Simulation summary

r2SCAN shifted to the HSE06 gap predicts that Ag2ZnSiS4 (Pc) has a zero-frequency electronic refractive index of 2.36, an ε∞ of 5.59, a real refractive index (589 nm) of 2.48, a long-wavelength birefringence of 0.048, an optical birefringence at 589 nm of 0.055 and an Abbe number (νd) of 16.
r2SCAN+rVV10 shifted to the HSE06 gap gives rhombohedral CsPmIn₂Br₆ (R3) a zero-frequency electronic refractive index of 1.98, an ε∞ of 3.90, a real refractive index (589 nm) of 2.07, a long-wavelength birefringence of 0.027, an optical birefringence at 589 nm of 0.035 and an Abbe number (νd) of 14.
r2SCAN+rVV10 shifted to the HSE06 gap predicts that Au(O2)F4 (P-1) has a zero-frequency electronic refractive index of 2.45, an ε∞ of 6.02, a long-wavelength birefringence of 1.342, an optical birefringence at 589 nm of 1.221, an optical absorption edge at 1 μm⁻¹ (direct transitions only) of 1.30 eV and a theoretical onset energy in excess of the band gap Eg of 0.09 eV.
r2SCAN+rVV10 shifted to the HSE06 gap gives monoclinic YScTe₃ (P2₁/m) a zero-frequency electronic refractive index of 3.04, an ε∞ of 9.22, a real refractive index (589 nm) of 3.48, a long-wavelength birefringence of 0.131, an optical birefringence at 589 nm of 0.039 and an optical absorption edge at 1 μm⁻¹ (direct transitions only) of 1.60 eV.